According to transition-state theory on r2SCAN+rVV10, Hf(NO3)4 adsorbed on amorphous HfO2 with 6.7 OH per nm² (1.19 nm² cell, gas at 10 Pa) (remark: not checked against measurements; a lower, reacted state exists; one patch of a glass that a learned potential made) has a log10 of the fractional coverage of physisorbed or chemisorbed intact molecules in equilibrium with the gas at 250 °C, not counting reactions of 0.0.